Computed values

crystal	system	method	remark	energy change on moving the solute from a substitutional site in bulk Si to the most stable segregation site [eV]
As substituting for Si at the Σ7 (321)[-111] symmetric tilt grain boundary in diamond-cubic Si	charge state q = +1, one solute per 1.66 nm² of boundary	HSE06	not checked against measurements; no finite-size charge correction	-0.31